Computed values

Ta3Tl (#123), P = 4.5 GPa by r²SCAN (remark: without LO-TO splitting) -> ω_max(Γ) 189 cm⁻¹